Task: estimate the r2SCAN+SOC result for L21 TiMnRh2.
Answer: spin part of the magnetisation 1.00 T

Q: What does r2SCAN+U give for PbCr3(BO3)4 [R32]?
A: The average volume of lead atoms by Bader partitioning is 17.5 Å³, the average volume of chromium atoms by Bader partitioning is 7.6 Å³, the average volume of boron atoms by Bader partitioning is 1.5 Å³ and the average volume of oxygen atoms by Bader partitioning is 12.6 Å³.

Task: estimate the HSE06 result for CsNaPtF6 [P312].
Answer: theoretical energy gap 5.08 eV

Q: What does r2SCAN give for Sr5AuZn4 [P4/mmm]?
A: The shear modulus G is 18.4 GPa, the Young's modulus is 46.1 GPa, the ν is 0.25, the volumetric mass density is 5.15 g cm⁻³, the bulk modulus B is 30.9 GPa and the universal elastic anisotropy (AU) is 0.06.

Task: estimate the r2SCAN+U result for ZnFeVO4 [C2/m].
Answer: magnetic moment 0.43 μB per atom

Task: estimate the r2SCAN result for Ba2SrSn2O7 [I4/mmm].
Answer: Pugh ratio (K/G) 1.84, P-wave velocity VP 5.80 km s⁻¹, transverse acoustic velocity 3.26 km s⁻¹, Debye velocity 3.63 km s⁻¹, ΘD 437 K and κL,min 1.1 W/(m K)

Q: What does r2SCAN give for KBiP4O12 [P2_1]?
A: The ⟨q_Bader⟩(K) is 0.89 e, the ⟨q_Bader⟩(Bi) is 2.27 e, the ⟨q_Bader⟩(P) is 3.88 e and the ⟨q_Bader⟩(O) is -1.56 e.

Task: estimate the r2SCAN result for CaLaNi2Sb2 [P6_3/mmc].
Answer: R at λ = 450 nm 31 %, R at λ = 550 nm 38 %, R at λ = 633 nm 47 % and R at λ = 650 nm 47 %

Task: estimate the r2SCAN result for BaCuTe2O7 [Ama2].
Answer: main component Vzz of the EFG tensor at Ba -9.99 ×10²¹ V/m², barium electric field gradient (EFG) asymmetry parameter 0.78, magnitude of CQ(Ba) 57.0 MHz, max. NQR freq. (Ba) 31.3 MHz, main component Vzz of the EFG tensor at Cu -11.2 ×10²¹ V/m² and copper electric field gradient (EFG) asymmetry parameter 0.08

Q: What does r2SCAN+rVV10 give for BaSr2Al2As4 [C2/m]?
A: The E_form is -1.06 eV per atom.

Task: estimate the r2SCAN+rVV10 result for C16H22Ce2O14P4 [P-1].
Answer: energy above hull (E_hull) 93 meV/atom, crystal binding energy relative to isolated atoms 5.13 eV per atom and volumetric mass density 2.43 g cm⁻³

Q: What does r2SCAN give for MgAgAl3 [P-1]?
A: The plasma energy ħω_p is 6.47 eV, the square root of the mean-square Fermi velocity is 9.37 ×10⁵ m/s, the product of resistivity and mean free path is 11.7 ×10⁻¹⁶ Ω m², the plasma frequency along the direction where it is lowest is 5.50 eV, the ωp,max is 7.02 eV and the ρ × λ (best axis) is 10.2 ×10⁻¹⁶ Ω m².

Task: estimate the r2SCAN result for BaAu2Ge [I-4m2].
Answer: 11 component of the elastic stiffness tensor in Voigt notation 106 GPa, 12 component of the elastic stiffness tensor in Voigt notation 26.0 GPa, 13 component of the elastic stiffness tensor in Voigt notation 41.8 GPa, 33 component of the elastic stiffness tensor in Voigt notation 106 GPa, 44 component of the elastic stiffness tensor in Voigt notation 9.7 GPa and 66 component of the elastic stiffness tensor in Voigt notation 9.1 GPa

Task: estimate the r2SCAN result for La2Zn6Ge3 [P-62m].
Answer: K0 82 GPa

Q: What does r2SCAN give for the 193Ir Mössbauer spectrum of LaRuIrGa2 [I-4m2]?
A: The δIS (Ir, rel. to Ir metal) is 0.03 mm/s.

Q: What does r2SCAN+rVV10 shifted to the HSE06 gap give for C12H10N2O5Pb [Cc]?
A: The n (λ = 589 nm, E at 27° to a) is 1.75, the n (λ = 589 nm, E at 48° to c) is 1.81 and the refractive index n along [010] at λ = 589 nm is 1.88.

Task: estimate the r2SCAN+rVV10 result for Ca5Ga2Sb6 [Pbam].
Answer: hole eff. mass (c direction) 0.15 m0, effective mass of holes in the b direction 0.98 m0 and effective hole mass parallel to a 3.5 m0

Task: estimate the r2SCAN result for Sr2Sc2O5 [P4/mmm].
Answer: Pugh ratio (K/G) 3.37, P-wave velocity VP 6.23 km s⁻¹, transverse acoustic velocity 2.87 km s⁻¹, Debye velocity 3.24 km s⁻¹, ΘD 396 K and κL,min 1.1 W/(m K)

Q: What does r2SCAN give for YRhPtIn [F-43m]?
A: The Im ε_inter at ħω = 0.5 eV is 23, the Im ε_inter at ħω = 0.75 eV is 17, the Im ε_inter at ħω = 1 eV is 30, the Im ε_inter at ħω = 1.25 eV is 18, the Im ε_inter at ħω = 1.5 eV is 12 and the Im ε_inter at ħω = 2 eV is 9.8.

Task: estimate the r2SCAN result for Na3BeAlSi2O8 [P21212].
Answer: cell volume per atom 11.9 Å^3/atom

Task: estimate the HSE06 result for SnSiF6 [Fm-3m].
Answer: theoretical energy gap 6.12 eV

Q: What does r2SCAN+rVV10 give for CH5MnO4P [Pnma]?
A: The main component Vzz of the EFG tensor at Mn is 1.47 ×10²¹ V/m², the manganese electric field gradient (EFG) asymmetry parameter is 0.93, the magnitude of CQ(Mn) is 11.7 MHz, the max. NQR freq. (Mn) is 3.13 MHz, the main component Vzz of the EFG tensor at C is -0.068 ×10²¹ V/m² and the carbon electric field gradient (EFG) asymmetry parameter is 0.86.

Task: estimate the r2SCAN result for Rh3PtZn4 [R-3m].
Answer: Rh 4d partial density of states at the Fermi level per eV per Rh atom 0.66, Pt 5d partial density of states at the Fermi level per eV per Pt atom 0.23 and Zn 3d partial density of states at the Fermi level per eV per Zn atom 0.016

Task: estimate the r2SCAN result for Tl2PbSiTe4 [I-42m].
Answer: r2SCAN-calculated gap in the absence of spin-orbit effects 0.86 eV

Task: estimate the r2SCAN result for Ta5GaB2 [I4/mcm].
Answer: smallest boron–boron separation d_min 2.12 angstrom, shortest Ta–B distance 2.41 angstrom and shortest Ta–Ga distance 2.68 angstrom

Task: estimate the r2SCAN result for Mg3Ir2In [Cmmm].
Answer: bare conduction-electron plasma energy Ep 5.40 eV, lowest of the three principal unscreened plasma energies 4.67 eV, lowest bulk plasmon energy 15.70 eV, plasmonic quality factor −ε1/ε2 at 633 nm 0.59, fraction of incident sunlight absorbed by an opaque specimen 34 % and luminous transmittance of a 10 nm thick film 32 %

Task: estimate the r2SCAN result for Y2W2O9 [P-1].
Answer: me* at 24° from the (010) plane normal 2.8 m0, effective mass of electrons at an angle of 17° to the crystallographic c axis 5.4 m0 and electron effective mass along a direction 16° from [110] 22 m0

Q: What does r2SCAN+rVV10 give for Ce7FeBr12 [R-3]?
A: The theoretical energy gap is 0.18 eV.

Q: What does r2SCAN+rVV10 give for C13H11ClCuN3 [Cmc2_1]?
A: The ⟨q_Bader⟩(Cu) is 0.60 e, the ⟨q_Bader⟩(C) is 0.12 e, the ⟨q_Bader⟩(N) is -1.27 e, the ⟨q_Bader⟩(H) is 0.20 e and the ⟨q_Bader⟩(Cl) is -0.66 e.

Q: What does r2SCAN give for MgPuF5 [C2/c]?
A: The magnetic moment is 0.00 μB per atom.

Task: estimate the r2SCAN result for NdPm2SmN4 [P2/m].
Answer: cell volume per atom 16.6 Å^3/atom

Q: What does r2SCAN+SOC give for Au2B2Se3S [C2]?
A: The r2SCAN-calculated gap including spin-orbit effects is 1.20 eV.